Computed values

According to r²SCAN, amorphous (ZnO)<sub>0.509</sub>(In<sub>2</sub>O<sub>3</sub>)<sub>0.183</sub>(SnO<sub>2</sub>)<sub>0.308</sub> (remark: a learned potential made the glass) has a zero-frequency dielectric constant of 14.9. At the r²SCAN level, amorphous Zr59Ta34Ti7 oxide (remark: a learned potential made the glass) shows a zero-frequency dielectric constant of 23.0.